Simulation summary

Compound, System, Theory, Remark, Result
aqueous cleavage of the Si-O bond of SiF3-OSi(CH3)3 (a cluster model of a silylated oxide or low-k film) by H3PO4, "3 further explicit waters, etchant at 1 mol/L, associative path", r2SCAN-D4/SMD//B3LYP-D4, this method missed its lab check, "G(TS4) − G(separated reactants) for Si-O cleavage at 25 °C 49.7 kJ/mol; relative Gibbs energy of the post-reaction complex (25 °C, separated reactants as zero) 30.6 kJ/mol"
"Si-N bond breaking by H2O (aqueous, Si3N4 cluster model Si(NHSiH3)(NH2)2-NH2)", "3 further explicit waters, in pure water, associative path", ωB97M-V/C-PCM//B3LYP-D4, this method missed its lab check, "G(TS4) − G(separated reactants) for Si-N cleavage at 25 °C 5.1 kJ/mol; relative Gibbs energy of the post-reaction complex (25 °C, separated reactants as zero) -34.3 kJ/mol"
aqueous cleavage of the Sn-O bond of Sn(CH3)(OH)2-OSn(OH)2CH3 (a cluster model of a tin-oxo resist) by oxalic acid, "3 further explicit waters, etchant at 1 mol/L, a path on which the metal first binds the new group", r2SCAN-D4/SMD//B3LYP-D4, "this method missed its lab check; includes the metal's uptake of water; the metal may hold too few waters; forms with a further bridge, which can be much lower, were left out", "G(TS4) − G(separated reactants) for Sn-O cleavage at 25 °C -43.5 kJ/mol; relative Gibbs energy of the post-reaction complex (25 °C, separated reactants as zero) -58.6 kJ/mol"
aqueous cleavage of the Si-O bond of Si(OSi(OH)3)F2-OSi(OH)3 (a cluster model of SiO2) by F⁻, "3 further explicit waters, etchant at 1 mol/L, associative path", ωB97M-V/SMD//B3LYP-D4, "this method missed its lab check; in ωB97M-V/SMD it lies below a neighboring minimum, so is no barrier from that side", "ΔG_TS4 relative to the sum of the isolated reactants (H transfer, T = 25 °C) 21.2 kJ/mol; relative Gibbs energy of transition state 5 (Si–O scission, 25 °C, separated reactants = 0) 17.0 kJ/mol"
Si–Ge bond cleavage in SiH2F-GeH3 (a cluster model of SiGe) by HF2⁻ in aqueous solution, "3 further explicit waters, etchant at 1 mol/L, associative path", LC-ωPBE-D3(BJ)/SMD//B3LYP-D4, "this method missed its lab check; in ωB97M-V/SMD it lies below a neighboring minimum, so is no barrier from that side", free energy of TS4 (2 hydrogen transfers) relative to the isolated reactants at 25 °C 42.5 kJ/mol
aqueous cleavage of the Si-O bond of SiF2-O in the ring SiF2O(SiH2O)4 (a cluster model of SiO2) by HF2⁻, "3 further explicit waters, etchant at 1 mol/L, associative path", PBE0-D3(BJ)/SMD//B3LYP-D4, this method missed its lab check, "G(TS4) − G(separated reactants) for Si-O cleavage at 25 °C 12.2 kJ/mol; relative Gibbs energy of the post-reaction complex (25 °C, separated reactants as zero) -5.1 kJ/mol"
aqueous-phase hydrolysis of the Si-O linkage by water in the Si(OSiH3)2Cl-OSiH3 cluster representing SiO2, "3 further explicit waters, in pure water, associative path", r2SCAN-D4/SMD//B3LYP-D4, this method missed its lab check, "G(TS4) − G(separated reactants) for Si-O cleavage at 25 °C 57.0 kJ/mol; relative Gibbs energy of the post-reaction complex (25 °C, separated reactants as zero) 23.8 kJ/mol"
the aqueous cleavage of the Si-N bond of Si(NHSiH3)(OH)2-NHSiH3 (a cluster model of silicon nitride) by acid hydrolysis with H3O⁺, "3 further explicit waters, etchant at 1 mol/L, associative path", LC-ωPBE-D3(BJ)/SMD//B3LYP-D4, "this method missed its lab check; no saddle was found, so a constrained structure stands in for it", G(TS4) − G(separated reactants) for Si-N cleavage at 25 °C 16.0 kJ/mol
Si–N bond cleavage in Si(NH2)3-NHBH2 (a cluster model of SiBN) by HF together with H3O⁺ in aqueous solution, "3 further explicit waters, etchant at 1 mol/L, its parts already together, associative path", r2SCAN-D4/SMD//B3LYP-D4, this method missed its lab check, "Gibbs energy change from the isolated reactants to the fourth transition state (silicon–fluorine bond formation) at 25 °C -80.0 kJ/mol; ΔG(INT4) vs. separated reactants (adduct, 25 °C) -164.5 kJ/mol; Gibbs energy of the fifth transition state relative to the separated reactants (Si-N breaks and 2 H transfers, 25 °C) -54.0 kJ/mol; relative Gibbs energy of the post-reaction complex (25 °C, separated reactants as zero) -166.8 kJ/mol"
reaction of H3PO4 with Zr(OH)3–OZr(OH)3 (model compound for ZrO2) that cleaves the Zr–O linkage in aqueous solution, "3 further explicit waters, etchant at 1 mol/L, a path on which the metal first binds the new group", ωB97M-V/SMD//B3LYP-D4, "this method missed its lab check; no saddle was found, so a constrained structure stands in for it; includes the metal's uptake of water; the metal may hold too few waters; forms with a further bridge, which can be much lower, were left out", G(TS4) − G(separated reactants) for Zr-O cleavage at 25 °C -68.4 kJ/mol
aqueous cleavage of the Si-O bond of Si(OH)3-OSiH3 (a cluster model of SiO2) by water (helped by acetic acid), "3 further explicit waters, etchant at 1 mol/L, associative path", r2SCAN-D4/SMD//B3LYP-D4, this method missed its lab check, "G(TS4) − G(separated reactants) for Si-O cleavage at 25 °C 71.4 kJ/mol; relative Gibbs energy of the post-reaction complex (25 °C, separated reactants as zero) 20.5 kJ/mol"
aqueous-phase silicon–nitrogen bond hydrolysis assisted by HF in silicon nitride modeled as the Si(NH2)3-NHSiH3 cluster, "3 further explicit waters, etchant at 1 mol/L, associative path", ωB97M-V/C-PCM//B3LYP-D4, this method missed its lab check, "G(TS4) − G(separated reactants) for Si-N cleavage at 25 °C -1.3 kJ/mol; relative Gibbs energy of the post-reaction complex (25 °C, separated reactants as zero) -71.5 kJ/mol"